{"compound": "Cu(Me-amd) adsorbed on Al-terminated θ-CuAl2(001)", "system": "Me-amd: N,N'-dimethylacetamidinate", "method": "RPBE//rev-vdW-DF2", "remark": "the same calculation in rev-vdW-DF2 missed its lab check; some starts fell apart, so it may be short-lived", "Ead (negative = bound) [eV]": -3.41, "formation energy taking Cu(s), CH4(g), NH3(g) and H2(g) as the reference states [eV]": 4.56}
{"compound": "AlMe3 adsorbed on fluorinated bixbyite Y2O3(111), with 9.3 F per nm²", "system": "not dissociated, surface concentration 0.52E14 cm-2", "method": "rev-vdW-DF2//r²SCAN+rVV10", "remark": "not checked against measurements; one of several forms of this termination; counts from the monomer, though the vapour can be largely dimers", "energy of adsorption, negative when adsorption is favorable [eV]": -1.80}
{"compound": "TiCp2Cl2 adsorbed on hydroxylated α-Al2O3(0001), with 15.3 bridging OH per nm²", "system": "not dissociated, surface concentration 0.73E14 cm-2", "method": "RPBE-D3//r²SCAN+rVV10", "remark": "not checked against measurements", "energy of adsorption, negative when adsorption is favorable [eV]": -1.02}
{"compound": "CHF3 adsorbed on Si(100)-(2×1), with one F on each dimer atom", "system": "coverage 0.85 per nm², intact", "method": "r²SCAN+rVV10", "remark": "not checked against measurements", "energy of adsorption, negative when adsorption is favorable [eV]": -0.35}
{"compound": "NF3 adsorbed on α-cristobalite SiO2(101) with 2.4 OSiMe3 and 2.4 OH per nm²", "system": "coverage 0.61 per nm², intact", "method": "ωB97M-V//r²SCAN+rVV10", "remark": "not checked against measurements; one of several forms of this termination; at best metastable, as a reacted form is lower in r2SCAN+rVV10", "energy of adsorption, negative when adsorption is favorable [eV]": -0.28}
{"compound": "SiClF3 on the Si/Ti-terminated C54 TiSi2(131) surface (a < b < c setting)", "method": "optB88-vdW//rev-vdW-DF2", "remark": "the same calculation in rev-vdW-DF2 missed its lab check", "Ead (negative = bound) [eV]": -0.69, "formation energy relative to HF(g), SiH4(g), HCl(g) and H2(g) [eV]": -5.51}
{"compound": "O3(ads) on bare β-phase Si3N4(0001)", "system": "not dissociated, surface concentration 0.67E14 cm-2", "method": "r²SCAN+rVV10", "remark": "not checked against measurements; the surface is metastable, as it has a lower form; at best metastable, as a reacted form is lower in r2SCAN+rVV10", "energy of adsorption, negative when adsorption is favorable [eV]": -3.50}
{"compound": "HCOOH adsorbate on a clean Cu2O(111) substrate", "system": "not dissociated, surface concentration 0.81E14 cm-2", "method": "r²SCAN+rVV10", "remark": "partly dissociated, with a bond stretched by over 18%", "energy of adsorption, negative when adsorption is favorable [eV]": -1.56}
{"compound": "AlCl3 on Si0.5Ge0.5(100)-(2×1):H, one H on every dimer atom", "system": "not dissociated, surface concentration 0.82E14 cm-2", "method": "rev-vdW-DF2//r²SCAN+rVV10", "remark": "not checked against measurements; one random arrangement of the alloy; counts from the monomer, though the vapour can be largely dimers", "energy of adsorption, negative when adsorption is favorable [eV]": -0.77}
{"compound": "SiH3F on the (211) surface of iridium", "method": "r²SCAN+rVV10//rev-vdW-DF2", "remark": "the same calculation in rev-vdW-DF2 missed its lab check; some starts fell apart, so it may be short-lived", "Ead (negative = bound) [eV]": -0.46, "formation energy w.r.t. HF(g) + SiH4(g) + H2(g) [eV]": -1.62}
{"compound": "AlH3(N(CH3)3) adsorbed on Al/Ni-terminated NiAl(110) precovered with 22.4 Ni per nm²", "system": "A = 0.94 nm²", "method": "rev-vdW-DF2", "remark": "this method missed its lab check on clean surfaces; a bond is so stretched that an adsorbate may be little more than its pieces; an adsorbed state may be short-lived; it may split as it lands", "Ead (negative = bound) [eV]": -3.10, "change in adsorbate binding energy from the clean surface (positive = weakened, negative = strengthened) [eV]": -1.16}
{"compound": "MoF6 over Mo(110) half covered by a (2×1) O adlayer in threefold hollows", "system": "not dissociated, surface concentration 0.89E14 cm-2", "method": "r²SCAN+rVV10", "remark": "not checked against measurements; partly dissociated, with a bond stretched by over 18%; at best metastable, as a reacted form is lower in r2SCAN+rVV10; a bond of the surface opens", "energy of adsorption, negative when adsorption is favorable [eV]": -2.15}